Calculated properties

[LAK on r²SCAN geometries] amorphous ternary oxide containing gallium and zinc in a mole ratio of 1 to 1, O atom (bonded to 1 Ga and 3 Zn; 3.50 Å from the defect) at interstitial H (charge +1; as a hydroxyl; nearest metals Ga at 2.4 Å, Zn at 2.6 Å, Ga at 2.7 Å, Zn at 2.9 Å and Ga at 3.1 Å) (remark: such values missed their lab check; a learned potential made the glass; the sign means little, as η is near 1): quadrupole coupling C_Q of ¹⁷O = 2.66 MHz
[r2SCAN meta-GGA] amorphous ternary oxide containing gallium and zinc in a mole ratio of 1 to 5, O atom (bonded to 3 Ga; 3.03 Å from the defect) at an O vacancy holding one H (charge +1; as H on metal; the missing O was bonded to 1 Ga and 3 Zn; nearest metals Ga at 1.8 Å, Zn at 2.1 Å, Zn at 2.6 Å, Zn at 2.8 Å and Ga at 3.2 Å) (remark: such values missed their lab check; a learned potential made the glass): quadrupole coupling C_Q of ¹⁷O = 4.51 MHz, field-gradient asymmetry η = 0.39
[r2SCAN meta-GGA] amorphous In-Ga-Zn oxide (In:Ga:Zn = 10:1:1), O atom (bonded to 3 In and 1 Zn at 1.96 to 2.18 Å), defect-free, quenched sample 6 (remark: such values missed their lab check; a learned potential made the glass): quadrupole coupling C_Q of ¹⁷O = -2.74 MHz, field-gradient asymmetry η = 0.52
[r2SCAN meta-GGA] amorphous In-Ga-Zn oxide (In:Ga:Zn = 1:1:2), O atom (bonded to 3 In at 2.05 to 2.07 Å), defect-free, quenched sample 7 (remark: such values missed their lab check; a learned potential made the glass): quadrupole coupling C_Q of ¹⁷O = 4.92 MHz, field-gradient asymmetry η = 0.51
[HSE06 on r²SCAN geometries] amorphous ternary oxide containing indium and gallium in a mole ratio of 1 to 1, O atom (bonded to 2 In and 1 Ga at 1.81 to 2.16 Å), no defects, quench #5 (remark: such values missed their lab check; a learned potential made the glass): quadrupole coupling C_Q of ¹⁷O = -4.44 MHz
[r2SCAN meta-GGA] amorphous In-Ga-Zn oxide (In:Ga:Zn = 1:1:4), O atom (bonded to 1 In and 3 Zn; 2.96 Å from the defect) at an O vacancy (charge 0; the missing O was bonded to 4 Zn; nearest metals Zn at 1.6 Å, Zn at 1.9 Å, Zn at 1.9 Å, Zn at 3.0 Å and In at 3.6 Å) (remark: such values missed their lab check; a learned potential made the glass): quadrupole coupling C_Q of ¹⁷O = 1.62 MHz, field-gradient asymmetry η = 0.64
[r2SCAN meta-GGA] a-InGaZnO (In:Ga:Zn = 3:1:1), O atom (bonded to 3 In and 1 Ga at 2.08 to 2.41 Å), no defects, quench #7 (remark: such values missed their lab check; a learned potential made the glass): quadrupole coupling C_Q of ¹⁷O = 0.93 MHz, field-gradient asymmetry η = 0.71
[r2SCAN meta-GGA] a-InGaZnO4 (cooling rate 3 K/ps), O atom (bonded to 2 In and 1 Zn; 1.54 Å from the defect) at interstitial H (charge -1; as a hydroxyl; nearest metals Ga at 2.3 Å, Zn at 2.4 Å, Zn at 2.5 Å, Zn at 2.6 Å and In at 2.6 Å) (remark: such values missed their lab check; a learned potential made the glass; it may ionize in a larger cell; metals trap two of the electrons, and in HSE06 such forms are almost never as stable as charge +1): quadrupole coupling C_Q of ¹⁷O = 3.55 MHz, field-gradient asymmetry η = 0.85
[r2SCAN meta-GGA] amorphous In-Ga-Zn oxide (In:Ga:Zn = 1:4:1), O atom (bonded to 1 In and 2 Ga; 3.18 Å from the defect) at an O vacancy (charge 0; the missing O was bonded to 2 Ga and 1 Zn; nearest metals Zn at 1.3 Å, Ga at 1.5 Å, Ga at 2.9 Å, Ga at 3.2 Å and Ga at 3.3 Å) (remark: such values missed their lab check; a learned potential made the glass): quadrupole coupling C_Q of ¹⁷O = 4.93 MHz, field-gradient asymmetry η = 0.36
[HSE06 on r²SCAN geometries] a-InGaZnO (In:Ga:Zn = 2:1:2), O atom (bonded to 1 In and 3 Zn at 1.92 to 2.13 Å), no defects, quench #5 (remark: such values missed their lab check; a learned potential made the glass): quadrupole coupling C_Q of ¹⁷O = -2.06 MHz
[r2SCAN meta-GGA] amorphous ternary oxide containing indium and zinc in a mole ratio of 1 to 1, O atom (bonded to 3 In and 1 Zn; 3.93 Å from the defect) at an O vacancy holding two H (charge +2; as one H on metal and a hydroxyl; the missing O was bonded to 3 In and 1 Zn; nearest metals Zn at 1.8 Å, In at 2.2 Å, In at 2.3 Å, In at 2.8 Å and In at 3.0 Å) (remark: such values missed their lab check; a learned potential made the glass): quadrupole coupling C_Q of ¹⁷O = 2.65 MHz, field-gradient asymmetry η = 0.43
[LAK on r²SCAN geometries] amorphous In-Ga-Zn oxide (In:Ga:Zn = 3:1:2), O atom (bonded to 1 In and 2 Ga; 2.90 Å from the defect) at an O vacancy (charge 0; the missing O was bonded to 2 In, 1 Ga and 1 Zn; nearest metals In at 1.7 Å, Ga at 1.8 Å, In at 2.7 Å, Zn at 2.7 Å and Ga at 3.6 Å) (remark: such values missed their lab check; a learned potential made the glass): quadrupole coupling C_Q of ¹⁷O = 4.81 MHz
[LAK on r²SCAN geometries] amorphous ternary oxide containing indium and zinc in a mole ratio of 1 to 5, O atom (bonded to 2 In and 2 Zn; 2.86 Å from the defect) at an O vacancy (charge 0; the missing O was bonded to 4 Zn; nearest metals Zn at 1.6 Å, Zn at 1.7 Å, Zn at 1.8 Å, Zn at 2.5 Å and In at 3.0 Å) (remark: such values missed their lab check; a learned potential made the glass; it may ionize in a larger cell): quadrupole coupling C_Q of ¹⁷O = 2.59 MHz
[LAK on r²SCAN geometries] amorphous ternary oxide containing gallium and zinc in a mole ratio of 2 to 1, O atom (neighbours Ga at 1.81 Å (which has 4 O), Zn at 1.93 Å (4 O), Ga at 1.93 Å (5 O); 3.43 Å from the defect) at an O vacancy (charge +2; the missing O was bonded to 2 Ga and 1 Zn; nearest metals Ga at 1.9 Å, Ga at 2.0 Å, Zn at 2.0 Å, Zn at 3.2 Å and Ga at 3.3 Å) (remark: such values missed their lab check; a learned potential made the glass; includes a lasting rearrangement of the glass): quadrupole coupling C_Q of ¹⁷O = 5.03 MHz, field-gradient asymmetry η = 0.34
[r2SCAN meta-GGA] amorphous Ga-Zn oxide (Ga:Zn = 1:2), O atom (bonded to 1 Ga and 2 Zn; 3.13 Å from the defect) at an O vacancy holding two H (charge 0; as two H on metals; the missing O was bonded to 1 Ga and 3 Zn; nearest metals Ga at 1.7 Å, Zn at 2.2 Å, Zn at 2.4 Å, Zn at 2.5 Å and Zn at 3.3 Å) (remark: such values missed their lab check; a learned potential made the glass; includes a lasting rearrangement of the glass): quadrupole coupling C_Q of ¹⁷O = 4.75 MHz, field-gradient asymmetry η = 0.31
[HSE06 on r²SCAN geometries] a-InGaZnO (In:Ga:Zn = 1:3:2), O atom (bonded to 2 Ga and 1 Zn; 2.79 Å from the defect) at an O vacancy (charge +2; the missing O was bonded to 1 In and 2 Ga; nearest metals Ga at 2.4 Å, In at 2.5 Å, Ga at 2.5 Å, Zn at 2.9 Å and Zn at 3.3 Å) (remark: such values missed their lab check; a learned potential made the glass): quadrupole coupling C_Q of ¹⁷O = 4.05 MHz